Within rev-vdW-DF2, SiF$_2$N(CH$_3$)$_2$ on the mixed nickel/silicon-terminated NiSi (111) surface is found to have a smallest bond length between N of the adsorbate and Si of the surface of 1.96 angstrom, a smallest bond length between Si of the adsorbate and Ni of the surface of 2.19 angstrom, a shortest adsorbate-surface Si-Si bond length of 2.74 angstrom, an internal C-N bond length of the adsorbate of 1.49 angstrom, an internal N-Si bond length of the adsorbate of 1.90 angstrom and a max. Si-F bond length (adsorbate) of 1.62 angstrom.
Within rev-vdW-DF2, SiF$_2$N(CH$_3$)$_2$(ads) on CoSi$_2$(111) with Si termination is found to have a smallest bond length between N of the adsorbate and Si of the surface of 1.99 angstrom, a smallest bond length between Si of the adsorbate and Co of the surface of 2.22 angstrom, a shortest adsorbate-surface Si-Si bond length of 2.67 angstrom, an internal C-N bond length of the adsorbate of 1.49 angstrom, an internal N-Si bond length of the adsorbate of 1.87 angstrom and an internal Si-F bond length of the adsorbate of 1.62 angstrom.
Within rev-vdW-DF2, HN(CH$_3$)$_2$ on Si-terminated tetragonal MoSi$_2$(112) is found to have a smallest bond length between N of the adsorbate and Si of the surface of 2.01 angstrom and an internal C-N bond length of the adsorbate of 1.49 angstrom.